DFT results

Within DFT-r2SCAN, phosphorus at the coincidence-lattice interface of molybdenum (110) with the oxygen-terminated (0001) face of α-quartz SiO2 (A = 1.19 nm² per solute, coincidence lattice of 17:6 surface meshes, azimuthal rotation 4.7°, SiO2 strained by -0.9% and -4.3%) (remark: not checked against measurements; an idealized interface, with no sites tried inside the SiO2; the partner has distorted) is found to have a minimum segregation energy over all sites, relative to a substitutional site in bulk Mo (negative if bound) of -1.50 eV.

Within CCSD(T)//ωB97X-D3(BJ), gaseous MgClI (name: chloroiodomagnesium) is found to have a VIE of 9.95 eV.

Within RPBE//rev-vdW-DF2, the reaction Al(acac)I* → AlI* + acac* on Al/Ni-terminated NiAl(110) (acac: acetylacetonate) is found to have an activation barrier relative to the adsorbed reactant of 1.25 eV.

Within HSE06 on r²SCAN geometries, an In atom (bonded to 6 O; 3.86 Å from the defect) at interstitial H (charge -1; as a hydroxyl; nearest metals In at 2.6 Å, In at 2.7 Å, In at 2.8 Å, In at 2.9 Å and In at 3.1 Å) in amorphous In-Ga oxide (In:Ga = 3:1) (remark: such values missed their lab check, which had only other elements; a learned potential made the glass; it may ionize in a larger cell; metals trap two of the electrons, and in HSE06 such forms are almost never as stable as charge +1) is found to have a ¹¹⁵In quadrupolar coupling constant C_Q of 229 MHz.

A single Al self-diffusion hop by the vacancy mechanism in Cu2Al3 (P-3m1, #164) (2.8 Å hop from the Al 2d site to a symmetry-equivalent site, Δr = (0.33, 0.67, 0.3) in fractional coordinates) was studied in PBEsol + a wind-force scattering model (remark: the same calculation in r2SCAN missed its lab check), where its K (= Z*w·ρ, j ∥ jump direction, negative along the electron flow) equals -66 μΩ·cm.

low-density amorphous InGaZnO4 (5.53 g/cm³) with an O vacancy (sample #7 (168 atoms), Fermi level at the CBM, relative to ½O2) was studied in DFT-r2SCAN (remark: a learned potential made the glass; not checked against measurements), where its ΔEf(min) + ΔEm(long-range) for charge state +2 equals 3.63 eV.

A B–vacancy defect pair (B_Si–V_Si) in zinc-blende Si0.5Ge0.5 (F-43m, #216) (ordered alloy, ground-state structure in each charge state) was studied in DD-r²SCAN (remark: not checked against measurements), where its lowest principal elastic dipole moment at charge 0 (positive sign: defect expands the lattice) equals -19.0 eV, its intermediate eigenvalue of the elastic dipole tensor in charge state 0 (positive for lattice expansion) equals -11.2 eV and its largest principal value of the elastic dipole tensor in charge state 0 (positive for lattice expansion) equals -8.0 eV.

Within optB88-vdW//r²SCAN+rVV10, the reaction pyridine → C5H4N* + H* (by C-H scission) on TiN(111), with a full layer of O in the places of the next N, and H on one O in three (0.93 nm² cell) (remark: not checked against measurements) is found to have a reaction energy from the separated reactants to the adsorbed products of 0.93 eV.

Within rev-vdW-DF2, SiClN(C(CH3)(NCH(CH3)2))(CH(CH3)2)* → iPr-amd* + SiCl* on the Co/Si-terminated CoSi2(110) surface (iPr-amd: N,N'-diisopropylacetamidinate) (remark: this method missed its lab check; no saddle, as the path falls straight to the products) is found to have a barrier along the proposed path, relative to the adsorbed reactant of 0.23 eV.

Aniline adsorbed on amorphous Ta2O5 with 4.7 OH/nm² (simulation cell cross-section 1.27 nm²) was studied in transition-state theory on rev-vdW-DF2//r²SCAN+rVV10 (remark: not checked against measurements; one patch of a glass that a learned potential made; the slab has a lower form), where its Arrhenius activation energy for molecular desorption (250 °C) equals 1.22 eV, its log10 k_des (k_des in s⁻¹) for desorption of the intact molecule at 150 °C equals 3.5, its log10 k_des (k_des in s⁻¹) for desorption of the intact molecule at 250 °C equals 6.3, its log10 k_des (k_des in s⁻¹) for desorption of the intact molecule at 350 °C equals 8.2 and its log10 k_des (k_des in s⁻¹) for desorption of the intact molecule at 450 °C equals 9.5.

Within DFT-r2SCAN, an O atom (bonded to 2 Ga at 1.82 to 1.83 Å) in non-crystalline Ga-Zn oxide of metal composition Ga:Zn = 2:1 (defect-free quenched configuration #2) (remark: such values missed their lab check; a learned potential made the glass) is found to have a nuclear quadrupole coupling constant C_Q of ¹⁷O of 5.55 MHz and a quadrupole asymmetry parameter η of 0.78.

Within optB88-vdW//r²SCAN+rVV10, the reaction O-H* + MoO2Cl2 → O-MoO2Cl* + HCl on native oxide of tungsten, modeled as amorphous WO3 with 4.1 OH per nm² (simulation cell cross-section 1.46 nm²) (remark: not checked against measurements; one patch of a glass that a learned potential made) is found to have an overall reaction energy, separated reactants to separated products (annealed surface) of -0.15 eV.

Within PBEsol on HSE06 geometries, a C–vacancy defect pair (C_N–V_N) in wurtzite AlN (+1 charge state, S = 1/2, symmetry close to Cs) is found to have a sum of Al atomic spin populations of 0.63 electrons, a sum of C atomic spin populations of 0.12 electrons and a sum of N atomic spin populations of 0.25 electrons.

SiH2 adsorbed on amorphous Al2O3 with 7.2 OH per nm² (coverage 0.90 per nm², intact) was studied in r²SCAN+rVV10 (remark: one small patch, and a learned potential made the glass; the surface is metastable, as it has a lower form; at best metastable, as a reacted form is lower in r2SCAN+rVV10; a bond of the surface opens), where its Q_Bader(adsorbate), net equals 0.10 e and its vacuum level shift upon adsorption equals -0.07 eV.

Within HSE06 on r²SCAN geometries, an In atom (bonded to 5 O; to 6 O without the defect; 3.69 Å from the defect) at interstitial H (charge -1; as a hydroxyl; nearest metals Zn at 2.6 Å, Ga at 2.6 Å, In at 2.8 Å, Ga at 2.9 Å and Zn at 3.3 Å) in amorphous In-Ga-Zn-O (In:Ga:Zn = 3:2:1) (remark: such values missed their lab check, which had only other elements; a learned potential made the glass; metals trap two of the electrons, and in HSE06 such forms are almost never as stable as charge +1; includes a lasting rearrangement of the glass) is found to have a ¹¹⁵In quadrupolar coupling constant C_Q of 357 MHz.

Within PBEsol on HSE06 geometries, a B–Mg defect pair (B_Si–Mg_Si) in α-quartz SiO2 (P3_221, #154) (charge -2, spin 1/2, about C1 symmetry, nucleus: Mg with 4 O at 1.87 to 2.00 Å, part of the defect, 2.0 Å from the atom with the most spin) is found to have a ²⁵Mg quadrupolar coupling constant CQ of 8.46 MHz and a Voronoi spin population of the atom of -0.002 electrons.

A Ga atom (bonded to 4 O; 3.35 Å from the defect) at interstitial H (charge -1; as H on metal; nearest metals Ga at 1.5 Å, Ga at 2.8 Å, Ga at 3.1 Å, Ga at 3.3 Å and In at 3.4 Å) in non-crystalline In-Ga oxide of metal composition In:Ga = 1:5 was studied in DFT-r2SCAN (remark: such values missed their lab check; a learned potential made the glass; usually not the lowest form at this charge), where its NQCC C_Q for Ga-71 equals -18.2 MHz and its quadrupole asymmetry parameter η equals 0.59.

Within HSE06 (partly with r²SCAN force constants) + T-matrix and Boltzmann transport, O on C's site in 3C-SiC (F-43m) (charge +2, no free-carrier scattering, 1e20 defects/cm³) (remark: the same calculation in r2SCAN missed its lab check on dopants that give free carriers; may not be converged in the phonon mesh) is found to have a phonon thermal conductivity at 300 K with the defect's mass mismatch but unchanged force constants of 534 W/mK.

the elementary step Al(CH3)Br* + * → Al(CH3)* + Br* on Mo(110) was studied in harmonic transition-state theory on optB88-vdW//rev-vdW-DF2 (remark: the same calculation in rev-vdW-DF2 missed its lab check on barriers), where its log10 of the site-normalized backward rate constant in s⁻¹ at unit coverages, 300 °C equals 9.5.

Within rev-vdW-DF2//r²SCAN+rVV10, the reaction O(surface) + 2 HF(g) → 2 F(surface) + H2O(g) on rearranged, fluorinated (-111) surface of monoclinic ZrO2 with fluorine on it, after exchange of 4.5 oxygen atoms per square nanometer for 2 F each (1.33 nm^2 surface supercell) (remark: not checked against measurements; a rebuilt layer, which a real surface needn't reach) is found to have a mean energy change of the reaction on going from zero to this coverage of -1.11 eV and an average reaction energy from 3.0 per nm² to this coverage of -1.08 eV.

An ordered monolayer of the amine C18H39N (R-NH2 → RNH2*, R = octadecyl) on bare Cu(100) (3.94 molecules per nm², 1 per cell) was studied in optB88-vdW on rev-vdW-DF2 geometries (remark: not checked against measurements), where its energy change per molecule on reaction of the gas with the uncoated surface (negative if energy is released) equals -2.83 eV.

the intrinsic stacking fault on (1 1 1) with displacement vector 1/6[1 1 -2] in fcc Ir was studied in PBEsol + Landauer transport (remark: the same calculation in r2SCAN missed its lab check), where its resistance-area product equals 0.134 fΩ m², its R̄ equals 20.4 % and its area-normalized Landauer conductance equals 1.519 ×10¹⁵ S/m².

Within HSE06 (relaxed in HSE06), interstitial O in amorphous Ga-Zn oxide (Ga:Zn = 1:5) (Fermi level at the conduction band minimum, against ½O2) (remark: a learned potential made the glass; not checked against measurements, and a related check on crystals missed) is found to have a std. dev. of formation energy over sites, q = 0 of 0.14 eV, a std. dev. of formation energy over sites, q = -1 of 0.28 eV and a std. dev. of formation energy over sites, q = -2 of 0.20 eV.

A Ga atom (bonded to 4 O; 3.55 Å from the defect) at an O vacancy holding one H (charge -1; as H on metal; the missing O was bonded to 1 In and 3 Ga; nearest metals In at 2.0 Å, Ga at 2.1 Å, Ga at 2.2 Å, Ga at 2.4 Å and Ga at 3.2 Å) in amorphous In-Ga oxide (In:Ga = 1:2) was studied in LAK on r²SCAN geometries (remark: such values missed their lab check; a learned potential made the glass; metals trap two of the electrons, and in HSE06 such forms are almost never as stable as charge +1), where its NQCC C_Q for Ga-71 equals 16.6 MHz.

the gas-phase reaction RhCp(C2H4)2 → Rh(C2H4)2 + Cp was studied in ωB97M(2)//PBE0-D3(BJ) (remark: not checked against measurements; far from the other functionals), where its bond strength as the dissociation enthalpy at T = 298 K equals 386.3 kJ mol⁻¹.

Within r²SCAN+rVV10, an F atom (in F4H2MoN; bonded to Mo) of the adsorbed product of the step N-MoF5* + NH3 → N-MoF4(NH2)* + HF (earlier: MoF6 binds at N-H and loses F as HF) on (0001) surface of β-Si3N4 with NH2 and NH coverages of 6.0 and 6.0 nm⁻² (adsorbate coverage of 0.67 per nm²) (remark: the product may have lower forms) is found to have a fluorine–molybdenum bond length of 1.93 Å and a vertical offset Δz from the highest non-H atom of the pre-adsorption surface of 3.2 Å.

Within ωB97M-V//ωB97X-D3(BJ), the gas-phase dissociative electron attachment e⁻ + SeHEt → SeH⁻ + C2H5 (remark: not checked against measurements) is found to have a thermochemical reaction threshold ΔE(0 K) of 0.50 eV.

Within HSE06 on r²SCAN geometries, an In atom (neighbours O at 2.02, 2.08, 2.08, 2.11 and 2.31 Å; nearest metal Ga at 3.05 Å; 4.03 Å from the defect) at an O vacancy (charge +1; the missing O was bonded to 2 In, 1 Ga and 1 Zn; nearest metals Ga at 1.6 Å, In at 2.2 Å, In at 2.3 Å, Zn at 2.6 Å and Ga at 3.2 Å) in amorphous In-Ga-Zn oxide (In:Ga:Zn = 3:1:1) (remark: a learned potential made the glass; the structure isn't a minimum in HSE06; it may ionize in a larger cell; this form is never the stable one in HSE06) is found to have a s-orbital spin population in the atom's PAW sphere of 0.003 electrons, a spin-up minus spin-down p occupancy of the atom's PAW sphere of 0.000 electrons and an on-site d spin population (PAW sphere) of 0.000 electrons.

Within r²SCAN+rVV10, the reaction Si-N + H2O → Si-OH + H-N of one molecule with one Si-N bond in Hf2Si2O5N2 (amorphous) (at one 1.69 Å bond picked as typical, with the attacked Si bonded to 3 O and 1 N, and the leaving N to 2 Si and 1 Hf at angles of 121° and 139° to the bond) (remark: barely checked against measurements; a learned potential made the glass; other bonds change too; probably about 0.2 eV too low, to judge by coupled cluster on molecules; the search is unsure in glasses with a metal; includes the molecule's move from another atom, where it may react more easily; the attacked bond doesn't fully break) is found to have a transition-state energy above the molecule's lowest state beside the bond of 2.36 eV.

Within DD-RSH-CAM, Fe on Hf's site in HfZrO4 (Cmmm) (remark: this method missed its lab check on levels) is found to have a zero-phonon line (ZPL) for hole capture at q = -2 of 4.17 eV, a lattice relaxation energy for hole capture by the -2 charge state of 1.26 eV, an average phonon energy ⟨ħω⟩ for hole trapping at a defect of charge -2 of 72 meV, a lower limit of the Huang-Rhys parameter for hole capture at q = -2 of 17.4, a classical barrier for nonradiative hole capture in charge state -2 of 1.69 eV and a free-to-bound emission peak (radiative hole capture, initial q = -2) of 2.92 eV.

Within RPBE on r²SCAN geometries, an extra Pb atom in amorphous Pd78Cu6Si16 (relaxed from the largest voids, mean over sites) (remark: not checked against measurements; a learned potential made the glass) is found to have a solution energy referenced to bulk Pb of -0.02 eV and a solution energy at the transition state of the lowest-barrier hop (bulk Pb reference) of 1.08 eV.

The etch step (*Si)3SiF + H2O(g) → (*Si)3Si(OH) + HF(g) (H2O replacing F) on F-terminated Si(111) (one F per surface Si atom) (supercell cross-section 1.15 nm²) was studied in transition-state theory on r²SCAN+rVV10 (remark: this method missed its lab check on barriers), where its log10 of the elementary-step rate per free surface site in s⁻¹ from the gas at p = 1 Torr and T = 25 °C equals -8.4, its log10 of the elementary-step rate per free surface site in s⁻¹ from the gas at p = 1 Torr and T = 250 °C equals -3.9, its log10 of the elementary-step rate per free surface site in s⁻¹ from the gas at p = 1 Torr and T = 600 °C equals -1.4, its log10 of the rate constant in s⁻¹ for passage from the adsorbed state through the TS at 25 °C equals -2.8 and its log10 of the rate constant in s⁻¹ for passage from the adsorbed state through the TS at 250 °C equals 3.3.